First-principles data

BaYCo2O5 in P4/mmm, no. 123, treated as non-magnetic / PBEsol+SOC / density of states within about 0.2 eV of the Fermi level: 1.035 states/eV per atom
V2CO in P6_3/mmc, no. 194, +2.4% shear deformation between [0001] and [1-100] / WC / density of states within about 0.2 eV of the Fermi level: 0.610 states/eV per atom
LaZn2GeC in Cmcm, no. 63, +1.6% equibiaxial strain in (001) / DFT (PBEsol) / density of states within about 0.2 eV of the Fermi level: 0.406 states/eV per atom / energy relative to the unstrained cell: 3.968 meV/atom / mean in-plane stress, positive in tension: 2.327 GPa
BaVMnP2 in I-4m2, no. 119, -1.5% equibiaxial strain in (001) / hybrid DFT (HSE06) (remark: doubtful) / density of states within about 0.2 eV of the Fermi level: 0.167 states/eV per atom / spin polarisation near the Fermi level: -92.79 % / largest spin moment on one atom: 3.733 μB
hexagonal gallium telluride, 6 GPa / DFT (LDA) / density of states within about 0.2 eV of the Fermi level: 0.035 states/eV per atom
Nb5Ni3 in P4/mmm, no. 123 / HLE17 / density of states within about 0.2 eV of the Fermi level: 0.907 states/eV per atom
Y5Se4S in I4/mmm, no. 139 / DFT (PBEsol) / density of states within about 0.2 eV of the Fermi level: 0.470 states/eV per atom
RhRu4Ni3 in P2/m, no. 10 / DFT (LDA) / density of states within about 0.2 eV of the Fermi level: 1.291 states/eV per atom
Hf4AuAsO2 in P-6m2, no. 187 / DFT (PBEsol) / density of states within about 0.2 eV of the Fermi level: 0.473 states/eV per atom
TiPt3Au2 in Cmmm / r²SCAN+SOC / density of states within about 0.2 eV of the Fermi level: 0.487 states/eV per atom
HfRhCuZn in I-4m2, no. 119 / DFT (r2SCAN) / density of states within about 0.2 eV of the Fermi level: 0.346 states/eV per atom / mean Fermi velocity: 2.880 10⁵ m/s
SnGeSi4C4 in Cm, at 12 GPa / hybrid DFT (HSE06) / density of states within about 0.2 eV of the Fermi level: 0.058 states/eV per atom
VNi6Si in P4/mmm, no. 123, +1.6% [100] uniaxial strain, lateral dimensions fixed / DFT (r2SCAN) / density of states within about 0.2 eV of the Fermi level: 0.727 states/eV per atom / energy relative to the unstrained cell: 2.712 meV/atom / uniaxial stress, positive in tension: 5.141 GPa
BaMgF2 in R-3m, no. 166 / DFT (PBEsol) / density of states within about 0.2 eV of the Fermi level: 0.131 states/eV per atom
Ag3BiO6 in Cmmm / DFT (PBEsol) / density of states within about 0.2 eV of the Fermi level: 0.865 states/eV per atom
La2InTe in R-3m / DFT (r2SCAN) / density of states within about 0.2 eV of the Fermi level: 0.510 states/eV per atom / mean Fermi velocity: 4.463 10⁵ m/s / energy relative to the Cmcm structure: 86.34 meV/atom